First-principles data

B3LYP run on Ba2AlTaO6 [Fm-3m] finished: calculated energy band gap = 5.46 eV